hydroxylated (101) face of α-cristobalite SiO2 with 4.9 OH nm⁻² present as single silanols, band of the Si-O stretch of OH bonded to Si (mixed with the motion of the slab's own bonds; 2 modes per cell) at the reacting site before the step O-HfI3* + H → O-HfI2* + HI (earlier: HfI4 binds at O-H and loses I as HI), 1.6 nm² surface cell by PBEsol (remark: such values missed their lab check in r2SCAN+rVV10) => intensity-weighted harmonic frequency ΣI_iω_i/ΣI_i 931 1/cm